First-principles data

PBEsol run on Rh3Sb [Pm-3m] finished: ratio of the resistivity along the least conductive direction to that along the most conductive = 1.00, phonon-limited electrical resistivity at 300 K in the lowest-resistivity direction = 19.18 μΩ-cm, line resistivity at 8 nm linewidth and 300 K (square cross-section) = 40.0 μΩ-cm, electron mean free time in the Drude model at 300 K = 20.0 fs, Drude plasma frequency ωp from PBEsol = 3.57 eV, ρph(77 K) from Ziman's resistivity formula = 2.72 μΩ-cm
PBEsol run on hexagonal ThAu2 [P6/mmm] finished: ratio of the resistivity along the least conductive direction to that along the most conductive = 1.28, phonon-limited electrical resistivity at 300 K in the lowest-resistivity direction = 15.81 μΩ-cm, line resistivity at 8 nm linewidth and 300 K (square cross-section) = 25.7 μΩ-cm, electron mean free time in the Drude model at 300 K = 12.2 fs, Drude plasma frequency ωp from PBEsol = 4.67 eV, ρph(77 K) from Ziman's resistivity formula = 4.06 μΩ-cm
PBEsol run on B20 rhodium germanide finished: ratio of the resistivity along the least conductive direction to that along the most conductive = 1.00, phonon-limited electrical resistivity at 300 K in the lowest-resistivity direction = 65.54 μΩ-cm, line resistivity at 8 nm linewidth and 300 K (square cross-section) = 154.3 μΩ-cm, electron mean free time in the Drude model at 300 K = 31.7 fs, Drude plasma frequency ωp from PBEsol = 1.54 eV, ρph(77 K) from Ziman's resistivity formula = 11.13 μΩ-cm
PBEsol run on ThBi2 [P4/nmm] finished: ratio of the resistivity along the least conductive direction to that along the most conductive = 2.39, phonon-limited electrical resistivity at 300 K in the lowest-resistivity direction = 13.79 μΩ-cm, line resistivity at 8 nm linewidth and 300 K (square cross-section) = 38.3 μΩ-cm
PBEsol run on tetragonal PtHg2 [P4/mmm] finished: ratio of the resistivity along the least conductive direction to that along the most conductive = 1.80, phonon-limited electrical resistivity at 300 K in the lowest-resistivity direction = 6.98 μΩ-cm, line resistivity at 8 nm linewidth and 300 K (square cross-section) = 20.0 μΩ-cm, electron mean free time in the Drude model at 300 K = 14.5 fs, Drude plasma frequency ωp from PBEsol = 6.41 eV, ρph(77 K) from Ziman's resistivity formula = 1.88 μΩ-cm
PBEsol run on NiAs-type PtSn [P63/mmc] finished: ratio of the resistivity along the least conductive direction to that along the most conductive = 2.29, phonon-limited electrical resistivity at 300 K in the lowest-resistivity direction = 6.24 μΩ-cm, line resistivity at 8 nm linewidth and 300 K (square cross-section) = 16.1 μΩ-cm, electron mean free time in the Drude model at 300 K = 12.0 fs, Drude plasma frequency ωp from PBEsol = 7.29 eV, ρph(77 K) from Ziman's resistivity formula = 1.59 μΩ-cm
PBEsol run on tetragonal CsRh2P2 [I4/mmm] finished: ratio of the resistivity along the least conductive direction to that along the most conductive = 8.17, phonon-limited electrical resistivity at 300 K in the lowest-resistivity direction = 13.34 μΩ-cm, line resistivity at 8 nm linewidth and 300 K (square cross-section) = 28.2 μΩ-cm, electron mean free time in the Drude model at 300 K = 22.1 fs, Drude plasma frequency ωp from PBEsol = 3.42 eV, ρph(77 K) from Ziman's resistivity formula = 2.36 μΩ-cm
PBEsol run on Ba2Pt [R-3m] finished: ratio of the resistivity along the least conductive direction to that along the most conductive = 1.22, phonon-limited electrical resistivity at 300 K in the lowest-resistivity direction = 21.32 μΩ-cm, line resistivity at 8 nm linewidth and 300 K (square cross-section) = 63.6 μΩ-cm, electron mean free time in the Drude model at 300 K = 31.9 fs, Drude plasma frequency ωp from PBEsol = 2.60 eV, ρph(77 K) from Ziman's resistivity formula = 5.22 μΩ-cm
PBEsol run on tetragonal TiGeSb [P4/nmm] finished: ratio of the resistivity along the least conductive direction to that along the most conductive = 3.78, phonon-limited electrical resistivity at 300 K in the lowest-resistivity direction = 16.03 μΩ-cm, line resistivity at 8 nm linewidth and 300 K (square cross-section) = 34.3 μΩ-cm, electron mean free time in the Drude model at 300 K = 14.3 fs, Drude plasma frequency ωp from PBEsol = 4.01 eV, ρph(77 K) from Ziman's resistivity formula = 2.65 μΩ-cm
PBEsol run on rhombohedral NiTe (nickel(II) telluride) [R-3m] finished: ratio of the resistivity along the least conductive direction to that along the most conductive = 1.90, phonon-limited electrical resistivity at 300 K in the lowest-resistivity direction = 15.11 μΩ-cm, line resistivity at 8 nm linewidth and 300 K (square cross-section) = 25.0 μΩ-cm, electron mean free time in the Drude model at 300 K = 10.8 fs, Drude plasma frequency ωp from PBEsol = 5.02 eV, ρph(77 K) from Ziman's resistivity formula = 3.49 μΩ-cm
PBEsol run on hexagonal LaZn5 [P6/mmm] finished: ratio of the resistivity along the least conductive direction to that along the most conductive = 1.66, phonon-limited electrical resistivity at 300 K in the lowest-resistivity direction = 22.22 μΩ-cm, line resistivity at 8 nm linewidth and 300 K (square cross-section) = 33.0 μΩ-cm
PBEsol run on rhombohedral Li5Tl2 [R-3m] finished: ratio of the resistivity along the least conductive direction to that along the most conductive = 1.04, phonon-limited electrical resistivity at 300 K in the lowest-resistivity direction = 18.20 μΩ-cm, line resistivity at 8 nm linewidth and 300 K (square cross-section) = 32.2 μΩ-cm, electron mean free time in the Drude model at 300 K = 8.0 fs, Drude plasma frequency ωp from PBEsol = 5.77 eV, ρph(77 K) from Ziman's resistivity formula = 3.36 μΩ-cm
PBEsol run on tetragonal LuNiPH [P4/nmm] finished: ratio of the resistivity along the least conductive direction to that along the most conductive = 1.36, phonon-limited electrical resistivity at 300 K in the lowest-resistivity direction = 19.44 μΩ-cm, line resistivity at 8 nm linewidth and 300 K (square cross-section) = 31.2 μΩ-cm
PBEsol run on MgZr4C3 [R-3m] finished: ratio of the resistivity along the least conductive direction to that along the most conductive = 1.95, phonon-limited electrical resistivity at 300 K in the lowest-resistivity direction = 23.21 μΩ-cm, line resistivity at 8 nm linewidth and 300 K (square cross-section) = 51.1 μΩ-cm, electron mean free time in the Drude model at 300 K = 28.4 fs, Drude plasma frequency ωp from PBEsol = 2.49 eV, ρph(77 K) from Ziman's resistivity formula = 2.20 μΩ-cm
PBEsol run on antiperovskite Y3SnC finished: ratio of the resistivity along the least conductive direction to that along the most conductive = 1.00, phonon-limited electrical resistivity at 300 K in the lowest-resistivity direction = 28.51 μΩ-cm, line resistivity at 8 nm linewidth and 300 K (square cross-section) = 61.9 μΩ-cm, electron mean free time in the Drude model at 300 K = 17.7 fs, Drude plasma frequency ωp from PBEsol = 3.12 eV, ρph(77 K) from Ziman's resistivity formula = 4.16 μΩ-cm
PBEsol run on Ca2MgPt2 [Immm] finished: ratio of the resistivity along the least conductive direction to that along the most conductive = 1.53, phonon-limited electrical resistivity at 300 K in the lowest-resistivity direction = 7.94 μΩ-cm, line resistivity at 8 nm linewidth and 300 K (square cross-section) = 18.5 μΩ-cm
PBEsol run on S phase (MgCuAl2) finished: ratio of the resistivity along the least conductive direction to that along the most conductive = 1.71, phonon-limited electrical resistivity at 300 K in the lowest-resistivity direction = 4.81 μΩ-cm, line resistivity at 8 nm linewidth and 300 K (square cross-section) = 14.6 μΩ-cm, electron mean free time in the Drude model at 300 K = 20.0 fs, Drude plasma frequency ωp from PBEsol = 6.50 eV, ρph(77 K) from Ziman's resistivity formula = 0.61 μΩ-cm
PBEsol run on trigonal MgAl2Si2 [P-3m1] finished: ratio of the resistivity along the least conductive direction to that along the most conductive = 1.06, phonon-limited electrical resistivity at 300 K in the lowest-resistivity direction = 45.22 μΩ-cm, line resistivity at 8 nm linewidth and 300 K (square cross-section) = 82.1 μΩ-cm, electron mean free time in the Drude model at 300 K = 12.2 fs, Drude plasma frequency ωp from PBEsol = 2.95 eV, ρph(77 K) from Ziman's resistivity formula = 7.26 μΩ-cm
PBEsol run on hexagonal Ni3N (nickel nitride) [P6322] finished: ratio of the resistivity along the least conductive direction to that along the most conductive = 2.59, phonon-limited electrical resistivity at 300 K in the lowest-resistivity direction = 15.44 μΩ-cm, line resistivity at 8 nm linewidth and 300 K (square cross-section) = 22.1 μΩ-cm, electron mean free time in the Drude model at 300 K = 21.3 fs, Drude plasma frequency ωp from PBEsol = 2.96 eV, ρph(77 K) from Ziman's resistivity formula = 3.32 μΩ-cm
PBEsol run on rhombohedral Ni3InSnSe2 [R-3m] finished: ratio of the resistivity along the least conductive direction to that along the most conductive = 2.27, phonon-limited electrical resistivity at 300 K in the lowest-resistivity direction = 29.97 μΩ-cm, line resistivity at 8 nm linewidth and 300 K (square cross-section) = 44.9 μΩ-cm, electron mean free time in the Drude model at 300 K = 9.7 fs, Drude plasma frequency ωp from PBEsol = 3.70 eV, ρph(77 K) from Ziman's resistivity formula = 6.68 μΩ-cm
PBEsol run on hexagonal BaPtSb [P-6m2] finished: ratio of the resistivity along the least conductive direction to that along the most conductive = 10.11, phonon-limited electrical resistivity at 300 K in the lowest-resistivity direction = 38.20 μΩ-cm, line resistivity at 8 nm linewidth and 300 K (square cross-section) = 49.6 μΩ-cm